Simulation summary

spinel tin nitride [Fd-3m]; r²SCAN + spin-orbit coupling; valence spin splitting: 0.00 meV; valence spin splitting coefficient α: 0.00 eV Å; conduction spin splitting: 0.00 meV; conduction spin splitting coefficient α: 0.00 eV Å
Na5NbO5 [C2/c]; r²SCAN + spin-orbit coupling; valence spin splitting: 0.00 meV; valence spin splitting coefficient α: 0.00 eV Å; conduction spin splitting: 0.00 meV; conduction spin splitting coefficient α: 0.00 eV Å
NaRa4CuO4(CO3)2 [I-42m]; r²SCAN + spin-orbit coupling; valence spin splitting: 0.00 meV; conduction spin splitting: 0.00 meV
tetragonal perovskite cesium lead iodide dibromide [P4/mbm]; r²SCAN + spin-orbit coupling; valence spin splitting: 0.00 meV; valence spin splitting coefficient α: 0.00 eV Å; conduction spin splitting: 0.00 meV; conduction spin splitting coefficient α: 0.00 eV Å
NbO(N2H6)F5·H2O [Pnma]; r²SCAN + spin-orbit coupling; valence spin splitting: 0.00 meV; valence spin splitting coefficient α: 0.00 eV Å; conduction spin splitting: 0.00 meV; conduction spin splitting coefficient α: 0.00 eV Å
Cs2H6TeO6Cl2 [P21/c]; r²SCAN + spin-orbit coupling; valence spin splitting: 0.00 meV; valence spin splitting coefficient α: 0.00 eV Å; conduction spin splitting: 0.00 meV; conduction spin splitting coefficient α: 0.00 eV Å
Rb2KScBr6 [P21/c]; r²SCAN + spin-orbit coupling; valence spin splitting: 0.00 meV; valence spin splitting coefficient α: 0.00 eV Å; conduction spin splitting: 0.00 meV; conduction spin splitting coefficient α: 0.00 eV Å
K2LiCdCl5 [Cmc21]; r²SCAN + spin-orbit coupling; valence spin splitting: 1 meV; conduction spin splitting: 0.00 meV
AlSiAs3 [Pnma]; r²SCAN + spin-orbit coupling; valence spin splitting: 0.00 meV; valence spin splitting coefficient α: 0.00 eV Å; conduction spin splitting: 0.00 meV; conduction spin splitting coefficient α: 0.00 eV Å
Rb4K3AgF8 [R-3m]; r²SCAN + spin-orbit coupling; valence spin splitting: 0.00 meV; valence spin splitting coefficient α: 0.00 eV Å; conduction spin splitting: 0.00 meV; conduction spin splitting coefficient α: 0.00 eV Å
CdZnAsI [R3m]; r²SCAN + spin-orbit coupling; valence spin splitting: 0.00 meV; conduction spin splitting: 0.00 meV; conduction spin splitting coefficient α: 0.25 eV Å
C14H16O2Pd [C2221]; r²SCAN + spin-orbit coupling; valence spin splitting: 2 meV; conduction spin splitting: 0.00 meV
K3Bi3SnO8 [R-3m]; r²SCAN + spin-orbit coupling; valence spin splitting: 0.00 meV; valence spin splitting coefficient α: 0.00 eV Å; conduction spin splitting: 0.00 meV; conduction spin splitting coefficient α: 0.00 eV Å
C14H10Cu2N6O [Pc]; r²SCAN + spin-orbit coupling; valence spin splitting: 13 meV; conduction spin splitting: 1 meV
Rb2As2P [Fmmm]; r²SCAN + spin-orbit coupling; valence spin splitting: 0.00 meV; valence spin splitting coefficient α: 0.00 eV Å; conduction spin splitting: 0.00 meV; conduction spin splitting coefficient α: 0.00 eV Å
Ag5VS4F2 [Amm2]; r²SCAN + spin-orbit coupling; valence spin splitting: 11 meV; conduction spin splitting: 0.00 meV
CsZn5Cl11 [C2/m]; r²SCAN + spin-orbit coupling; valence spin splitting: 0.00 meV; valence spin splitting coefficient α: 0.00 eV Å; conduction spin splitting: 0.00 meV; conduction spin splitting coefficient α: 0.00 eV Å
Ti4Ge(PO4)6 [R3]; r²SCAN + spin-orbit coupling; valence spin splitting: 0.00 meV; conduction spin splitting: 3 meV
Pb2CdUS6 [R3]; r²SCAN + spin-orbit coupling; valence spin splitting: 42 meV; conduction spin splitting: 90 meV
Rb4TlY3O8 [R-3m]; r²SCAN + spin-orbit coupling; valence spin splitting: 0.00 meV; valence spin splitting coefficient α: 0.00 eV Å; conduction spin splitting: 0.00 meV; conduction spin splitting coefficient α: 0.00 eV Å
Na2PtH8 [C2/m]; r²SCAN + spin-orbit coupling; valence spin splitting: 0.00 meV; valence spin splitting coefficient α: 0.00 eV Å; conduction spin splitting: 0.00 meV; conduction spin splitting coefficient α: 0.00 eV Å
Sr7Sn(BO3)6 [R-3]; r²SCAN + spin-orbit coupling; valence spin splitting: 0.00 meV; valence spin splitting coefficient α: 0.00 eV Å; conduction spin splitting: 0.00 meV; conduction spin splitting coefficient α: 0.00 eV Å
Cs2ZnZr2F12·6H2O [P21/c]; r²SCAN + spin-orbit coupling; valence spin splitting: 0.00 meV; valence spin splitting coefficient α: 0.00 eV Å; conduction spin splitting: 0.00 meV; conduction spin splitting coefficient α: 0.00 eV Å
Rb6AuBr5 [C2/m]; r²SCAN + spin-orbit coupling; valence spin splitting: 0.00 meV; valence spin splitting coefficient α: 0.00 eV Å; conduction spin splitting: 0.00 meV; conduction spin splitting coefficient α: 0.00 eV Å
Na6UMo4O18 [P-1]; r²SCAN + spin-orbit coupling; valence spin splitting: 0.00 meV; valence spin splitting coefficient α: 0.00 eV Å; conduction spin splitting: 0.00 meV; conduction spin splitting coefficient α: 0.00 eV Å
Rb3K3HgF8 [R-3m]; r²SCAN + spin-orbit coupling; valence spin splitting: 0.00 meV; valence spin splitting coefficient α: 0.00 eV Å; conduction spin splitting: 0.00 meV; conduction spin splitting coefficient α: 0.00 eV Å
BaAg2SiSe2S2 [Fmm2]; r²SCAN + spin-orbit coupling; valence spin splitting: 0.00 meV; valence spin splitting coefficient α: 0.09 eV Å; conduction spin splitting: 0.00 meV; conduction spin splitting coefficient α: 0.05 eV Å
WMo3Te2Se6 [P-6m2]; r²SCAN + spin-orbit coupling; valence spin splitting: 80 meV; valence spin splitting coefficient α: 0.80 eV Å; conduction spin splitting: 19 meV
KLiV2O6 [C2/c]; r²SCAN + spin-orbit coupling; valence spin splitting: 0.00 meV; valence spin splitting coefficient α: 0.00 eV Å; conduction spin splitting: 0.00 meV; conduction spin splitting coefficient α: 0.00 eV Å
Cs3KHg2F8 [P-3m1]; r²SCAN + spin-orbit coupling; valence spin splitting: 0.00 meV; valence spin splitting coefficient α: 0.00 eV Å; conduction spin splitting: 0.00 meV; conduction spin splitting coefficient α: 0.00 eV Å
K2CeBr2Cl4 [C2/m]; r²SCAN + spin-orbit coupling; valence spin splitting: 0.00 meV; valence spin splitting coefficient α: 0.00 eV Å; conduction spin splitting: 0.00 meV; conduction spin splitting coefficient α: 0.00 eV Å
K2AcBiTe4 [P2/m]; r²SCAN + spin-orbit coupling; valence spin splitting: 0.00 meV; valence spin splitting coefficient α: 0.00 eV Å; conduction spin splitting: 0.00 meV; conduction spin splitting coefficient α: 0.00 eV Å